compound; space group; system; method; remark; result
orthorhombic ordered Si₁.₅Ge₀.₅C; Imm2, orthorhombic; -; DFT (LDA); doubtful: it includes the strain energy of another functional's geometry; heat of formation 0.1 eV per atom
(100)-oriented orthorhombic CdHgZnTe₃ surface; Imm2, orthorhombic; 9.0 Å slab; HSE06@PBE; -; calculated minimum vertical band gap 1.768 eV
(112̄0)-oriented trigonal ordered HgS₀.₅Se₀.₅ surface; P3m1, trigonal; 8.5 Å slab; HSEsol; -; calculated minimum vertical band gap 1.617 eV
monoclinic ordered Sn₀.₂₅Si₀.₇₅O₂; C2/m, monoclinic; -; DFT (PBEsol); -; "⟨ε_∞⟩ 3.753; orientationally averaged refractive index in the long-wavelength limit 1.937"